LaCoCu [#187] by r2SCAN -> largest atomic magnetic moment 1.58 Bohr magnetons, magnetisation μ<sub>0M</sub> 0.19 T, magnitude of the spin polarization at the Fermi level 18 %, FM stabilisation energy against the most favourable competing order 32 meV per magnetic atom
crystal of GaAs grown at anion share 0.65 and a temperature of 900 °C, with zinc doping of 10^20.45 per cm³ by VASP (PBEsol with hybrid band edges) (remark: in holes, at the solubility limit) -> log10 of the doping limit in cm⁻³ 20.19